Q: What does r2SCAN meta-GGA give for MoRu2Co in P-6m2?
A: The average DOS within approximately ±0.4 eV of the Fermi level is 1.342 states/eV per atom and the maximum local spin moment is 0.000 Bohr magnetons.

Q: What does PW91 give for LiCuSb in P63mc?
A: The average DOS within approximately ±0.4 eV of the Fermi level is 0.378 states/eV per atom.

Task: estimate the DFT (PBEsol) result for C15 CaAl2 in Fd-3m.
Answer: average DOS within approximately ±0.4 eV of the Fermi level 0.485 states/eV per atom

Q: What does WC give for Ta2Nb4C3N3 in Pm (SL with (m, n) = (1, 1))?
A: The average DOS within approximately ±0.4 eV of the Fermi level is 0.531 states/eV per atom.

Q: What does DFT (PBEsol) give for Ni2SnBi in P-6m2 (3 + 3 superlattice)?
A: The average DOS within approximately ±0.4 eV of the Fermi level is 0.551 states/eV per atom.

Q: What does DFT (PBE) give for FeCo2Ni in P4/mmm?
A: The average DOS within approximately ±0.4 eV of the Fermi level is 0.907 states/eV per atom, the spin polarization near the Fermi level is -53.41 % and the maximum local spin moment is 2.648 Bohr magnetons.

Task: estimate the DFT (PBEsol) result for In3NPSb in P3m1.
Answer: average DOS within approximately ±0.4 eV of the Fermi level 0.223 states/eV per atom

Q: What does r2SCAN meta-GGA give for AgAuCuIn in Pmm2 (2 + 2 superlattice)?
A: The average DOS within approximately ±0.4 eV of the Fermi level is 0.270 states/eV per atom.

Q: What does DFT (PBE) give for Cr3Si-type triniobium aluminide?
A: The average DOS within approximately ±0.4 eV of the Fermi level is 1.264 states/eV per atom.

Q: What does RPBE give for WMoCo6 in P-6m2?
A: The average DOS within approximately ±0.4 eV of the Fermi level is 0.926 states/eV per atom, the spin polarization near the Fermi level is -6.50 % and the maximum local spin moment is 0.404 Bohr magnetons.

Q: What does r2SCAN meta-GGA give for Ti4GaSn in P-6m2 (SL with (m, n) = (1, 1))?
A: The average DOS within approximately ±0.4 eV of the Fermi level is 0.787 states/eV per atom.

Q: What does RPBE give for FePt2Cu in P4/mmm (remark: not the ground state)?
A: The average DOS within approximately ±0.4 eV of the Fermi level is 0.708 states/eV per atom, the spin polarization near the Fermi level is -52.18 % and the maximum local spin moment is 3.164 Bohr magnetons.